DFT results

According to rVV10, a sheet of PtTa2Se6 (space group C2/m) (2 layers) has a cleavage energy E_cl of 0.46 J m⁻².

At the HSE06+D3 level, a sheet of CaMgSbI (space group R-3m) (2 layers) shows a cleavage energy E_cl of 0.13 J m⁻².

At the DFT-LDA level, a 2D sheet of SrGe2As2 (space group #166) (1 layer) shows a cleavage energy E_cl of 0.94 J m⁻².

According to MACE-MPA-0+D3(BJ) (machine-learned potential), a 2D sheet of BiSbSeTe2 (space group #166) (2 layers) has a cleavage energy E_cl of 0.47 J m⁻².

At the r²SCAN+D3(BJ) level, a 2D sheet of YHBrI (space group #160) (3 layers) shows a cleavage energy E_cl of 0.24 J m⁻².

At the r²SCAN+rVV10 level, a sheet of VOBr2 (space group Immm) (1 layer) shows a cleavage energy E_cl of 0.26 J m⁻².

At the PET-OMat-S+D3(BJ) (machine-learned potential) level, a sheet of InSbS (space group C2/m) (2 layers) shows a cleavage energy E_cl of 0.38 J m⁻².

According to r²SCAN+D3(BJ), a 2D sheet of NpO2F2 (neptunyl(VI) fluoride) (space group #166) (2 layers) has a cleavage energy E_cl of 1.13 J m⁻².

At the rVV10 level, a 2D sheet of PdP2S6 (space group #5) (1 layer) shows a cleavage energy E_cl of 0.33 J m⁻².

At the r²SCAN+rVV10 level, a 2D sheet of SnBr2 (stannous bromide) (space group #164) (4 layers) shows a cleavage energy E_cl of 0.19 J m⁻².

According to rVV10, a sheet of Bi2O2BrI (space group P4mm) (2 layers) has a cleavage energy E_cl of 0.37 J m⁻².

At the DFT-LDA level, a 2D sheet of TaTe3 (space group #11) (1 layer) shows a cleavage energy E_cl of 0.40 J m⁻².

At the r²SCAN+D3(BJ) level, a 2D sheet of Ta2W2S7Se (space group #8) (1 layer) shows a cleavage energy E_cl of 0.46 J m⁻².

At the PET-OMAD-S+D3(BJ) (machine-learned potential) level, a 2D sheet of Hf2ZrSnS8 (space group #6) (2 layers) shows a cleavage energy E_cl of 0.64 J m⁻².

At the r²SCAN+D3(BJ) level, a 2D sheet of 1T-hafnium disulphide (space group #164) (3 layers) shows a cleavage energy E_cl of 0.35 J m⁻².

At the r²SCAN+D3(BJ) level, a 2D sheet of Hf3TaS2Se6 (space group #10) (2 layers) shows a cleavage energy E_cl of 0.40 J m⁻².

According to HSE06+D3, a 2D sheet of TiS3 (titanium trisulfide) (space group #63) (1 layer) has a cleavage energy E_cl of 0.27 J m⁻².

According to r²SCAN+D3(BJ), a 2D sheet of InGaS2Se (space group #36) (3 layers) has a cleavage energy E_cl of 0.31 J m⁻².

At the r²SCAN+D3(BJ) level, a 2D sheet of GaSe2 (space group #2) (1 layer) shows a cleavage energy E_cl of 0.29 J m⁻².

According to r²SCAN+D3(BJ), a 2D sheet of Nb3ReSe8 (space group #8) (2 layers) (remark: doubtful) has a cleavage energy E_cl of 0.47 J m⁻².

According to DFT-LDA, a 2D sheet of Sn2ZnO3 (space group #31) (1 layer) has a cleavage energy E_cl of 0.14 J m⁻².

According to rVV10, a 2D sheet of BiAsSe3 (space group #160) (3 layers) has a cleavage energy E_cl of 0.45 J m⁻².

According to rVV10, a 2D sheet of WSnS2Te2 (space group #8) (1 layer) has a cleavage energy E_cl of 0.45 J m⁻².

According to r²SCAN+D3(BJ)-ATM, a 2D sheet of SbAsTe3 (space group #62) (3 layers) has a cleavage energy E_cl of 0.33 J m⁻².

According to rVV10, a 2D sheet of La2SnI2 (space group #164) (2 layers) has a cleavage energy E_cl of 0.26 J m⁻².

At the rVV10 level, a 2D sheet of CrSb3S8 (space group #166) (2 layers) shows a cleavage energy E_cl of 0.37 J m⁻².

According to rVV10, a 2D sheet of Sc2Sb2Se3Te3 (space group #8) (1 layer) has a cleavage energy E_cl of 0.44 J m⁻².

At the r²SCAN+D4 level, a 2D sheet of LuOBr (lutetium oxybromide) (space group #166) (2 layers) shows a cleavage energy E_cl of 0.16 J m⁻².

According to r²SCAN+D3(BJ), a 2D sheet of TeSe2 (space group #12) (1 layer) has a cleavage energy E_cl of 0.33 J m⁻².

At the r²SCAN+D3(BJ) level, a 2D sheet of WMo2S4Te2 (space group #8) (2 layers) shows a cleavage energy E_cl of 0.47 J m⁻².

At the DFT-LDA level, a 2D sheet of ordered Sn0.8Ge0.2Se2 (space group #12) (1 layer) shows a cleavage energy E_cl of 0.21 J m⁻².

According to r²SCAN+D3(BJ), a 2D sheet of Hf2TaSSe5 (space group #8) (1 layer) has a cleavage energy E_cl of 0.38 J m⁻².